Simulation summary

1. (100) Sr2TiSnO6 surface [I4/m], 5.5 Å film: DFT (LDA) average nearest-neighbor distance ⟨dNN⟩ 1.990 Å, film thickness t from the outermost nuclear positions 4.721 Å, min. internuclear distance 1.746 Å
2. (11-20) SnSiC2 surface [P3m1], 5.0 Å film: DFT-PBE average nearest-neighbor distance ⟨dNN⟩ 1.919 Å, film thickness t from the outermost nuclear positions 3.884 Å, min. internuclear distance 1.683 Å
3. CaHgSb [P-62m], (10-10) surface, 20.7 Å film: DFT-PBEsol average nearest-neighbor distance ⟨dNN⟩ 3.032 Å, film thickness t from the outermost nuclear positions 18.68 Å, min. internuclear distance 2.876 Å
4. (110) Cu4Zn surface [I4/m], 4.1 Å film: DFT-PBE average nearest-neighbor distance ⟨dNN⟩ 2.481 Å, film thickness t from the outermost nuclear positions 2.932 Å, min. internuclear distance 2.478 Å
5. HfPt2S6 [P-31m], two-dimensional structure, 2 layers: r2SCAN+D3(BJ) average nearest-neighbor distance ⟨dNN⟩ 2.415 Å, vertical height h between the lowest and highest atoms 8.701 Å, mean interlayer spacing ⟨d⟩ 5.928 Å
6. (001) LaTiGe2 surface [Cmcm], 10.4 Å film: DFT-PBEsol average nearest-neighbor distance ⟨dNN⟩ 2.696 Å, film thickness t from the outermost nuclear positions 8.629 Å, min. internuclear distance 2.478 Å
7. AlNi, (110) film, about 10 Å thick, with Sn for the outermost Al: DFT-PBE average nearest-neighbor distance ⟨dNN⟩ 2.481 Å, vertical height h between the lowest and highest atoms 9.190 Å, nearest-neighbour distance from a substitution site to the rest of the slab 2.588 Å
8. SrPtGe3 [I4mm], (100) surface, 4.5 Å film: DFT-PBEsol average nearest-neighbor distance ⟨dNN⟩ 2.647 Å, film thickness t from the outermost nuclear positions 3.041 Å, min. internuclear distance 2.478 Å